Formula	Symmetry	Method	Result
triclinic NaAcP2S6	P-1, triclinic	r²SCAN shifted to the HSE06 gap	index of refraction at 589 nm along a principal axis tilted 48° from b 2.19; principal refractive index at 589 nm (40° from a) 2.26; refractive index (589 nm, 35° from c) 2.36
trigonal Zr2Ni4GaSb	P-3m1, trigonal	r2SCAN	interband ε2 averaged over 800–2500 nm 22
trigonal Ti7Ga2	P-3m1, trigonal	r2SCAN	interband ε2 at 0.5 eV 65; interband ε2 at 0.75 eV 49; interband ε2 at 1 eV 35; interband ε2 at 1.25 eV 28; interband ε2 at 1.5 eV 25; interband ε2 at 2 eV 23
rhombohedral MnCr2SnO6	R3, rhombohedral	r²SCAN+U	NV (300 K) 6e+20 per cm³; energy separation to the next valence band of the same spin 0.00 eV; ΔE to VB top of opposite spin 0.49 eV
rhombohedral K7Nb(SO4)6	R-3, rhombohedral	r2SCAN	C15 6.1 GPa
tetragonal SrZnIn6	P4/mmm, tetragonal	r2SCAN	CIELAB lightness 85; a* coordinate in CIELAB color space 3; b* (CIELAB color) -2; C* value in CIELAB color space 4
monoclinic Ba12Pd5Cu	C2/m, monoclinic	r²SCAN+rVV10	maximum ρλ over the transport axes 52.9 ×10⁻¹⁶ Ω m²
tetragonal VFe5Al4	P4/mmm, tetragonal	r2SCAN	PDOS(EF) of vanadium 3d orbitals per eV per atom of V 0.10; PDOS(EF) of iron 3d orbitals per eV per atom of Fe 0.46; PDOS(EF) of aluminum 3p orbitals per eV per atom of Al 0.078
rhombohedral NiTe6O13	R-3, rhombohedral	r²SCAN+U	energy separation to the next valence band of the same spin 0.00 eV
trigonal Rb3EuSb2O6	P-3m1, trigonal	r2SCAN	m(Eu) 5.99 μ_B
orthorhombic Mg6Pd5In	Immm, orthorhombic	r2SCAN	intensity reflection coefficient at 450 nm 56 %; intensity reflection coefficient at 550 nm 63 %; intensity reflection coefficient at 633 nm 75 %; intensity reflection coefficient at 650 nm 78 %
RaPbBr4	P4/mmm	r²SCAN shifted to the HSE06 gap + spin-orbit coupling	refractive index perpendicular to the c axis at 589 nm 2.15; refractive index for 589 nm light polarised parallel to the c-axis 2.12